DFT results

gas-phase ligand exchange ScCp3 + Al(CH3)3 → Sc(CH3)Cp2 + Al(CH3)2Cp
functional: PBE0-D3(BJ)//ωB97X-D3(BJ)
remark: not checked against measurements
ΔH_rxn at 298 K: 48.4 kJ/mol

gas-phase reaction CaCp2 + H2O → CaCp(OH) + CpH
functional: CCSD(T)//PBE0-D3(BJ)
remark: not checked against measurements
enthalpy of reaction at 298 K: 67.9 kJ/mol

gas-phase reaction Sc(N(CH3)2)3 → ScH(N(CH3)2)2 + CH3NCH2
functional: r²SCAN-D4//PBE0-D3(BJ)
remark: not checked against measurements
enthalpy of reaction at 298 K: 199.0 kJ/mol

gas-phase reaction ZnBr2 + H2S → ZnBr(SH) + HBr
functional: ωB97M-V//PBE0-D3(BJ)
remark: not checked against measurements
enthalpy of reaction at 298 K: 46.4 kJ/mol
G(products) − G(reactants) at 298 K and 1 bar: 43 kJ/mol
G(products) − G(reactants) at 500 K and 1 bar: 40 kJ/mol
G(products) − G(reactants) at 700 K and 1 bar: 37 kJ/mol

gas-phase reaction Al(CH3O)Cl2 → Al(HCHO)Cl + HCl
functional: ωB97M-V//PBE0-D3(BJ)
remark: not checked against measurements
enthalpy of reaction at 298 K: 375.7 kJ/mol

gas-phase reaction AlMe2Cl + H2O → AlMeCl(OH) + CH4
functional: PBE0-D3(BJ)
remark: not checked against measurements
enthalpy of reaction at 298 K: -131.1 kJ/mol
reaction entropy at a temperature of 298 K and a pressure of 1 bar: -18 J/(mol K)

the gas-phase protolysis MoOCl4 + (CH3)3CNH2 → MoO((CH3)3CNH)Cl3 + HCl
functional: ωB97M-V//ωB97X-D3(BJ)
remark: this method missed its lab check on transition metals' reaction enthalpies
ΔH_rxn at 298 K: -37.5 kJ/mol
molar Gibbs energy change on reaction at 100 °C and a pressure of 1 bar: -25.7 kJ/mol
molar Gibbs energy change on reaction at 200 °C and a pressure of 1 bar: -22.1 kJ/mol
molar Gibbs energy change on reaction at 300 °C and a pressure of 1 bar: -18.6 kJ/mol
molar Gibbs energy change on reaction at 400 °C and a pressure of 1 bar: -15.1 kJ/mol

the gas-phase reaction La(OEt)3 → La(OH)(OEt)2 + C2H4
functional: ωB97M(2)//PBE0-D3(BJ)
remark: not checked against measurements
enthalpy of reaction at 298 K: 59.5 kJ/mol

the gas-phase abstraction WCl6 + CH3 → WCl5 + CH3Cl
functional: PW6B95-D3(BJ)//ωB97X-D3(BJ)
remark: the same calculation in ωB97M-V missed its lab check on transition metals' reaction enthalpies; strong spin-orbit coupling is left out
ΔH_rxn at 298 K: -134.1 kJ/mol

gas-phase formation of Nb(CH3O)4(CH3) and Al(CH3O)(CH3)2 from Nb(CH3O)5 and Al(CH3)3 via ligand exchange
functional: PBE0-D3(BJ)//ωB97X-D3(BJ)
remark: not checked against measurements
ΔH_rxn at 298 K: -5.9 kJ/mol

gas-phase reaction PtCl2(CO)2 → PtCl(CO)2 + Cl
functional: r²SCAN-D4//PBE0-D3(BJ)
remark: not checked against measurements
enthalpy of reaction at 298 K: 325.7 kJ/mol

gas-phase reaction MoCp2Cl2 → MoCp2Cl + Cl
functional: PBE0-D3(BJ)
remark: not checked against measurements
enthalpy of reaction at 298 K: 280.2 kJ/mol
entropy change on reaction at a temperature of 298 K and a pressure of 1 bar: 145 J/(mol K)

the gas-phase reaction GaBr3 + H2S → GaBr2(SH) + HBr
functional: PBE0-D3(BJ)
remark: not checked against measurements
enthalpy of reaction at 298 K: 26.9 kJ/mol
reaction entropy at a temperature of 298 K and a pressure of 1 bar: 7 J/(mol K)

the gas-phase reaction InEt3 → InHEt2 + C2H4
functional: ωB97M(2)//PBE0-D3(BJ)
remark: not checked against measurements
enthalpy of reaction at 298 K: 99.9 kJ/mol

insertion reaction MoO2Br2 + SiF2 → MoO2(SiBrF2)Br in the gas phase
functional: ωB97M-V//ωB97X-D3(BJ)
remark: this method missed its lab check on transition metals' reaction enthalpies; a species has a lower, rearranged form
ΔH_rxn at 298 K: -89.3 kJ/mol
molar Gibbs energy change on reaction at 100 °C and a pressure of 1 bar: -30.5 kJ/mol
molar Gibbs energy change on reaction at 200 °C and a pressure of 1 bar: -13.8 kJ/mol
molar Gibbs energy change on reaction at 300 °C and a pressure of 1 bar: 2.9 kJ/mol
molar Gibbs energy change on reaction at 400 °C and a pressure of 1 bar: 19.5 kJ/mol

gas-phase reaction Ti(iBu)Cl3 → TiHCl3 + Me2C=CH2
functional: PBE0-D3(BJ)
remark: not checked against measurements
enthalpy of reaction at 298 K: 139.4 kJ/mol
reaction entropy at a temperature of 298 K and a pressure of 1 bar: 168 J/(mol K)